- WC-type VN, (11-20) surface, thickness t = 4.1 Å: PBE DOS near EF (about ±0.2 eV) 1.016 states/eV per atom
- orthorhombic Co2MoVSi2 (Pmn21, #31), (100) surface, thickness t = 5.3 Å: PBEsol DOS near EF (about ±0.2 eV) 1.148 states/eV per atom
- Ti2Mo3 (C2/m), (100) surface, 19.0 Å film: RPBE DOS near EF (about ±0.2 eV) 1.055 states/eV per atom
- CrB-type VB (Cmcm, #63), (001) surface, thickness t = 5.9 Å: PBEsol DOS near EF (about ±0.2 eV) 0.504 states/eV per atom
- PdGe, (001) film, about 10 Å thick, with Si for the outermost Ge: WC (remark: doubtful) DOS near EF (about ±0.2 eV) 0.556 states/eV per atom
- hcp Zn (P63/mmc, #194): PBE DOS near EF (about ±0.2 eV) 0.181 states/eV per atom, mean Fermi speed 14.62 10⁵ m/s
- tetragonal Ti2HfN3 (I4/mmm, #139), (110) surface, thickness t = 8.7 Å: vdW-DF-cx DOS near EF (about ±0.2 eV) 0.490 states/eV per atom
- L10 GaMn, (110) surface, thickness t = 11.5 Å: r²SCAN DOS near EF (about ±0.2 eV) 0.498 states/eV per atom, near-EF spin polarization -36.45 %, largest single-site spin moment (m_max) 3.692 μ_B